NdMgPt in P-62m; r2SCAN; magnesium electric field gradient (Vzz): 0.76 ×10²¹ V/m²; η of the EFG at Mg: 0.49; abs(CQ) for Mg: 3.66 MHz; highest Mg NQR frequency: 1.05 MHz
Zr3BrCl7 in P3m1; r²SCAN+rVV10; zirconium electric field gradient (Vzz): -4.32 ×10²¹ V/m²; η of the EFG at Zr: 0.32; abs(CQ) for Zr: 18.4 MHz; highest Zr NQR frequency: 5.41 MHz; bromine electric field gradient (Vzz): 6.67 ×10²¹ V/m²; η of the EFG at Br: 0.01
LaCu3Rh4O12 in Im-3; r²SCAN+U; lanthanum electric field gradient (Vzz): 0.00 ×10²¹ V/m²; copper electric field gradient (Vzz): -7.15 ×10²¹ V/m²; η of the EFG at Cu: 0.31; abs(CQ) for Cu: 38.0 MHz; highest Cu NQR frequency: 19.3 MHz; rhodium electric field gradient (Vzz): 7.68 ×10²¹ V/m²
InMnMoC in P-3m1; r2SCAN; molybdenum electric field gradient (Vzz): 0.71 ×10²¹ V/m²; η of the EFG at Mo: 0.00; abs(CQ) for Mo: 0.380 MHz; highest Mo NQR frequency: 0.114 MHz; manganese electric field gradient (Vzz): 0.22 ×10²¹ V/m²; η of the EFG at Mn: 0.00
SnLaF7 in P21/c; r2SCAN; lanthanum electric field gradient (Vzz): -8.20 ×10²¹ V/m²; η of the EFG at La: 0.55; abs(CQ) for La: 40.8 MHz; highest La NQR frequency: 8.48 MHz; tin electric field gradient (Vzz): -1.01 ×10²¹ V/m²; η of the EFG at Sn: 0.35
Fe2RhSi in P4mm; r2SCAN; rhodium electric field gradient (Vzz): -2.39 ×10²¹ V/m²; η of the EFG at Rh: 0.00; silicon electric field gradient (Vzz): -1.57 ×10²¹ V/m²; η of the EFG at Si: 0.00
NiTlCsI4 in P21/m; r²SCAN+U+rVV10; nickel electric field gradient (Vzz): 4.15 ×10²¹ V/m²; η of the EFG at Ni: 0.42; abs(CQ) for Ni: 16.3 MHz; highest Ni NQR frequency: 8.36 MHz
Pm2CN2S2 in C2/m; r2SCAN; carbon electric field gradient (Vzz): -4.43 ×10²¹ V/m²; η of the EFG at C: 0.01; nitrogen electric field gradient (Vzz): 1.17 ×10²¹ V/m²; η of the EFG at N: 0.13; abs(CQ) for N: 0.580 MHz; highest N NQR frequency: 0.453 MHz
TiBa2OF6 in Cc; r2SCAN; titanium electric field gradient (Vzz): -7.43 ×10²¹ V/m²; η of the EFG at Ti: 0.11; abs(CQ) for Ti: 44.4 MHz; highest Ti NQR frequency: 9.50 MHz; oxygen electric field gradient (Vzz): -1.26 ×10²¹ V/m²; η of the EFG at O: 0.16
Mg2In2Bi in P-1; r²SCAN+rVV10; magnesium electric field gradient (Vzz): 0.17 ×10²¹ V/m²; η of the EFG at Mg: 0.55; abs(CQ) for Mg: 0.838 MHz; highest Mg NQR frequency: 0.239 MHz; indium electric field gradient (Vzz): 6.82 ×10²¹ V/m²; η of the EFG at In: 0.13
Zn3Nb4Sc2C3 in C2/c; r2SCAN; scandium electric field gradient (Vzz): 3.63 ×10²¹ V/m²; η of the EFG at Sc: 0.17; abs(CQ) for Sc: 19.3 MHz; highest Sc NQR frequency: 4.13 MHz
Na3Ba3SbAs2 in P-62m; r²SCAN+rVV10; arsenic electric field gradient (Vzz): -3.30 ×10²¹ V/m²; η of the EFG at As: 0.00; abs(CQ) for As: 24.8 MHz; highest As NQR frequency: 12.4 MHz
Ba4Ge5Si2 in P2/m; r2SCAN; silicon electric field gradient (Vzz): 0.93 ×10²¹ V/m²; η of the EFG at Si: 0.97
MgMn4GaC2 in P-6m2; r2SCAN; magnesium electric field gradient (Vzz): -1.02 ×10²¹ V/m²; η of the EFG at Mg: 0.00; abs(CQ) for Mg: 4.93 MHz; highest Mg NQR frequency: 1.48 MHz; gallium electric field gradient (Vzz): -9.90 ×10²¹ V/m²; η of the EFG at Ga: 0.00
RhMgSm4 in F-43m; r2SCAN; magnesium electric field gradient (Vzz): 0.05 ×10²¹ V/m²; η of the EFG at Mg: 0.00; abs(CQ) for Mg: 0.254 MHz; highest Mg NQR frequency: 0.076 MHz; rhodium electric field gradient (Vzz): 11.0 ×10²¹ V/m²; η of the EFG at Rh: 0.00
Zn6RhMgSr2 in R-3m; r2SCAN; magnesium electric field gradient (Vzz): -1.49 ×10²¹ V/m²; η of the EFG at Mg: 0.00; abs(CQ) for Mg: 7.19 MHz; highest Mg NQR frequency: 2.16 MHz